Computed values

compound & symmetry & case & theory & remark & result & lab value \\
\hline
monoclinic O$_{2}$Zr & P2$_{1}$/c, #14 & substitutional Cl impurity at the O site (4-fold site), on 1 of 16 sublattice sites & MACE-MPA-0+D3(BJ) (machine-learned potential) & - & substitution energy 3.41 eV & - \\
rutile-type O$_{2}$Si(001) surface & - & 5.4 Å thick layer & MACE-MPA-0 (machine-learned potential) & - & surface energy 0.68 J/m² & O2Si (amorphous): mean surface energy 0.259 J/m² (296 K, surface in air, HF solution calorimetry) \\
NiPdSi$_{2}$ & Pmm2, #25 & - & SevenNet-l3i5 (machine-learned potential) & doubtful: it relaxed to a cell whose proportions differ from the given one's by over 8% & bulk modulus 179 GPa & - \\
AsIn$_{3}$Sb$_{2}$(11$\bar{2}$0) surface & P3m1, #156 & 9.0 Å thick layer & DFT-PBE & - & electron affinity 3.90 eV & - \\
Al$_{4}$GaP$_{5}$(100) surface & Imm2, #44 & 5.8 Å thick layer & DFT-PBE & - & calculated band gap 0.46 eV & - \\
Al$_{4}$NbO$_{16}$Ta$_{3}$ & Immm, #71 & - & DFT-PBE & doubtful: it includes the strain energy of another functional's geometry & formation energy -2.87 eV per atom & - \\
InGa2Al2Sb5 & R3m & (11-20) surface, 4.5 Å film & DFT (LDA) & doubtful: it includes the strain energy of another functional's geometry & surface energy 0.51 J/m² & - \\
SnSiO4 & C2221 & (110) surface, 5.1 Å film & PBE0@PBE & - & electron affinity 4.78 eV & - \\
NaSbSeTe & R3m & neutral Se-on-Na antisite, 28-atom cell, from the pure elements & SevenNet-l3i5 (machine-learned potential) & - & formation energy 2.14 eV & - \\
LiNa$_{3}$S$_{4}$(11$\bar{2}$0) surface & P$\bar{6}$m2, #187 & 6.5 Å thick layer & HSE06@PBE & - & calculated band gap 2.30 eV & - \\
spinel CdSe$_{4}$Y$_{2}$ & - & - & DFT-PBEsol & - & volume 27.9 Å³ per atom & - \\
RuCuAl4 & I422 & - & DFT (LDA) & - & formation energy -0.30 eV per atom & - \\
tetragonal spinel Mn$_{3}$O$_{4}$ & - & substitutional Cr impurity at the Mn site (site 1 of 2), on 1 of 12 sublattice sites & DFT-HSE06 & - & calculated widest gap near the Fermi level 1.058 eV; calculated gap between filled and empty levels 0.000 eV; net spin moment of the cell 13 μB; largest spin moment on one atom 4.419 μB & - \\
SSnTe & P3m1, #156 & two-dimensional (2D) nanosheet, 2 ML & PBEsol+D3 & - & work function 4.96 eV & - \\
Ge$_{2}$Si$_{2}$TiZr & C2, #5 & - & MACE-MPA-0 (machine-learned potential) & - & formation energy -0.46 eV per atom & - \\
NbS$_{4}$W & P1, #1 & - & PBE+D3(BJ) & doubtful & density of states within about 0.4 eV of the Fermi level 0.419 states/eV per atom & - \\
Pt$_{2}$S$_{3}$Se$_{5}$Sn$_{2}$ & - & two-dimensional (2D) nanosheet & DFT-HSE06 & - & calculated band gap 1.56 eV & - \\
Ru2Al3 & I4/mmm & - & DFT-PBEsol & - & volume 13.5 Å³ per atom & - \\
Mo$_{3}$Se$_{3}$Tl & P6$_{3}$/m, #176 & - & PBE+rVV10L & - & calculated gap between filled and empty levels 0.000 eV & - \\
Pb$_{4}$Se$_{4}$SnTe(11$\bar{2}$0) surface & R3m, #160 & 8.7 Å thick layer & WC & - & electron affinity 3.74 eV & - \\
RhIr3O8 & Cmmm & neutral Rh-on-Ir antisite (site 1 of 2), 24-atom cell, from the pure elements & PET-OMat-S (machine-learned potential) & - & formation energy -0.19 eV & - \\
Bi2Sb4Te9 & P1 & P substituting for Te (site 3 of 9), 1 in 18 & r²SCAN+D3(BJ) & - & lattice constant a 4.284 Å; lattice constant b 10.63 Å; lattice constant c 11.34 Å; mean distance from the doped site to its 6 nearest neighbours 2.985 Å; change in volume per atom -2.230 % & - \\
LiZnPSe4 & I-4 & - & DFT-PBEsol & - & hole mass (harmonic mean over directions) 0.707 m_e & - \\
hcp Ru & P63/mmc & (10-10) surface, 4.7 Å film & RPBE & doubtful: it includes the strain energy of another functional's geometry & surface energy 2.75 J/m² & - \\